Computed values

[DFT-PBEsol] SnHgCl6 in #148: hole effective mass m_h* harmonically averaged over directions = 1.598 m_e, Hill shear modulus = 7.94 GPa, modulus of elasticity (Hill average) = 21.36 GPa, elastic modulus C11 = 30.61 GPa, elastic modulus C12 = 14.94 GPa
[rVV10] Ba3Na3AsSb2 in #189: hole effective mass m_h* harmonically averaged over directions = 0.248 m_e, Hill shear modulus = 18.62 GPa, modulus of elasticity (Hill average) = 45.92 GPa, elastic modulus C11 = 48.12 GPa, elastic modulus C12 = 16.36 GPa
[r²SCAN+D4] CaCdHgF6 in Imm2 (remark: doubtful): hole effective mass m_h* harmonically averaged over directions = 3.297 m_e
[DFT-r2SCAN] Pb3SnSe2Te2 in #42 (remark: doubtful: the gap is so narrow that the bands may be inverted): hole effective mass m_h* harmonically averaged over directions = 0.143 m_e
[PBEsol+D3] AlInBP3 in #8: hole effective mass m_h* harmonically averaged over directions = 0.280 m_e, Hill shear modulus = 54.43 GPa, modulus of elasticity (Hill average) = 137.4 GPa, isotropic Poisson ratio (VRH) = 0.262, H_V (empirical estimate) = 8.220 GPa
[MS-PBEl] InAl4As4Sb in I-4m2: hole effective mass m_h* harmonically averaged over directions = 0.214 m_e
[DFT-PBEsol] HgN2 in C2/m: hole effective mass m_h* harmonically averaged over directions = 0.491 m_e
[DFT-PBEsol] Ba3O2Te in P-3m1: hole effective mass m_h* harmonically averaged over directions = 0.508 m_e, Hill shear modulus = 23.80 GPa, modulus of elasticity (Hill average) = 62.36 GPa, elastic modulus C11 = 79.46 GPa, elastic modulus C12 = 46.00 GPa
[TASK] AuBa2P in #166 (remark: doubtful): hole effective mass m_h* harmonically averaged over directions = 1.688 m_e
[DFT-r2SCAN] SnBaS2 in #11: hole effective mass m_h* harmonically averaged over directions = 0.838 m_e, Hill shear modulus = 14.91 GPa, modulus of elasticity (Hill average) = 39.18 GPa, isotropic Poisson ratio (VRH) = 0.314, longitudinal wave speed c_L in a polycrystal = 3.495 km s⁻¹
[DFT-HSE06] chalcopyrite GaLiSe2: hole effective mass m_h* harmonically averaged over directions = 0.471 m_e, Hill shear modulus = 19.77 GPa, modulus of elasticity (Hill average) = 50.80 GPa, elastic modulus C11 = 56.89 GPa, elastic modulus C12 = 24.65 GPa, elastic modulus C13 = 33.86 GPa
[DFT-PBEsol] Ga2Sc2LuN5 in #166: hole effective mass m_h* harmonically averaged over directions = 0.581 m_e, Hill shear modulus = 97.20 GPa, modulus of elasticity (Hill average) = 252.6 GPa, elastic modulus C11 = 395.9 GPa, elastic modulus C12 = 137.9 GPa
[DFT-PBEsol] HgMg3Se2Te2 in #160: hole effective mass m_h* harmonically averaged over directions = 0.172 m_e, Hill shear modulus = 13.49 GPa, modulus of elasticity (Hill average) = 36.55 GPa, elastic modulus C11 = 64.74 GPa, elastic modulus C12 = 33.29 GPa
[DFT-r2SCAN] Zn2BeSeTe2 in #186: hole effective mass m_h* harmonically averaged over directions = 0.313 m_e
[PBEsol+D3(BJ)] AlPOTe2Se in #1: hole effective mass m_h* harmonically averaged over directions = 1.167 m_e
[DFT-r2SCAN] BeBaSbH in #156: hole effective mass m_h* harmonically averaged over directions = 0.521 m_e
[DFT-r2SCAN] InCuCd2S4 in #121: hole effective mass m_h* harmonically averaged over directions = 0.393 m_e
[DFT-r2SCAN] SnCd2Te3 in Pmn21: hole effective mass m_h* harmonically averaged over directions = 0.478 m_e
[SCAN+rVV10] LuY2AlO6 in #156: hole effective mass m_h* harmonically averaged over directions = 1.030 m_e
[DFT-r2SCAN] Al5AsSb4 in I-4m2: hole effective mass m_h* harmonically averaged over directions = 0.215 m_e, Hill shear modulus = 34.30 GPa, modulus of elasticity (Hill average) = 86.21 GPa, elastic modulus C11 = 111.2 GPa, elastic modulus C12 = 23.33 GPa
[DFT-r2SCAN] Ga2BNP2 in #8: hole effective mass m_h* harmonically averaged over directions = 0.290 m_e
[r²SCAN+D4] Bi4InTl3Ba4 in #8: hole effective mass m_h* harmonically averaged over directions = 0.403 m_e
[DFT-PBEsol] PbZnSr2S4 in #10: hole effective mass m_h* harmonically averaged over directions = 0.652 m_e, Hill shear modulus = 23.64 GPa, modulus of elasticity (Hill average) = 60.74 GPa, isotropic Poisson ratio (VRH) = 0.285, longitudinal wave speed c_L in a polycrystal = 3.964 km s⁻¹
[DFT (LDA)] Li2SOH2 in Pmn21: hole effective mass m_h* harmonically averaged over directions = 0.830 m_e
[TM] MgHg3S4 in C2/m: hole effective mass m_h* harmonically averaged over directions = 0.463 m_e
[PBEsol+D3] BaOCl in #12 (remark: doubtful): hole effective mass m_h* harmonically averaged over directions = 4.797 m_e
[optPBE-vdW] Na2ZnSiSe2S2 in C2 (remark: doubtful): hole effective mass m_h* harmonically averaged over directions = 0.640 m_e
[DFT-r2SCAN] Sn3Ge3Se2S2Te2 in #8: hole effective mass m_h* harmonically averaged over directions = 0.171 m_e, Hill shear modulus = 18.09 GPa, modulus of elasticity (Hill average) = 45.29 GPa, highest Gamma-point phonon wavenumber of the calculated cell = 235.1 cm^-1, isotropic Poisson ratio (VRH) = 0.252, longitudinal wave speed c_L in a polycrystal = 3.172 km s⁻¹
[DFT-r2SCAN] SrCa4O5 in C2/m: hole effective mass m_h* harmonically averaged over directions = 0.889 m_e
[DFT-r2SCAN] AlIn3Zn2O8 in #166 (remark: doubtful): hole effective mass m_h* harmonically averaged over directions = 1.447 m_e
[TASK] InIrNbLi in #216: hole effective mass m_h* harmonically averaged over directions = 0.278 m_e
[DFT-PBEsol] FeLuSr2O6 in #225 (remark: not the ground state; doubtful: the gap is so narrow that the bands may be inverted): hole effective mass m_h* harmonically averaged over directions = 1.553 m_e